Computed values

Within DFT-HSE06, Li on Zn's site next to Na on Zn's site in wurtzite ZnO in P63mc (charge -1, spin 1/2, about C1 symmetry, nucleus: Na with 4 O at 2.15 to 2.28 Å, part of the defect, 2.28 Å from the atom with the most spin) is found to have a ²³Na quadrupolar coupling constant C_Q of 5.04 MHz, an asymmetry parameter η of 0.21, a Voronoi spin population of the atom of 0.014 electrons and a l = 1 component of the spin population in the atom's PAW sphere of 0.004 electrons.